First-principles data

formula; space group; system; method; remark; result
orthorhombic FeAl2 intermetallic; #70; Rh_{Fe} center, on 1 of 16 sublattice sites; r2SCAN+rVV10; doubtful: the moment doesn't fit the electron count, so bands are partly filled on this k-mesh; "computed widest DOS gap near the Fermi level EF 0.313 eV; computed gap between the highest occupied and lowest unoccupied levels 0.000 eV"
In2AlSb3; Cm; (010) surface, 11.5 Å film; PET-OMat-S (machine-learned potential); -; surface formation energy 0.25 J/m²